{"formula": "Sc4Pb3O9", "sg": "R-3, No. 148", "xc": "M06-SX", "theoretical lowest direct bandgap [eV]": 3.640}
{"formula": "Co4Ir", "sg": "R-3m, No. 166", "xc": "r²SCAN+rVV10", "remark": "doubtful: it includes the strain energy of another functional's geometry", "E_f [eV/atom]": 0.1}
{"formula": "CrAu3", "sg": "Pm-3m", "xc": "GGA-PBEsol", "remark": "not the ground state", "magnetic moment [Bohr magnetons per atom]": 0.0}
{"formula": "WSc2Ba3O9", "sg": "P-3m1, No. 164", "xc": "GGA-PBEsol", "static εr": 38}
{"formula": "Ba2ScO3F", "sg": "P4/nmm", "case": "-2.4% uniaxial strain along [001], other dimensions held", "xc": "GGA-PBEsol", "min. optical phonon freq. at Γ (imag. as negative) [cm⁻¹]": 43.33}
{"formula": "Mg2SiS4", "sg": "Fd-3m, No. 227", "xc": "BEEF-vdW", "E_f [eV/atom]": -1.1}
{"formula": "ZrNb2ReS8", "sg": "P3m1", "xc": "DFT-LDA", "remark": "doubtful", "volume [Å³ per atom]": 19}
{"formula": "ZnCu2Hf", "sg": "P4/mmm, No. 123", "xc": "HSE06 hybrid DFT", "average DOS within approximately ±0.2 eV of the Fermi level [states/eV per atom]": 0.673}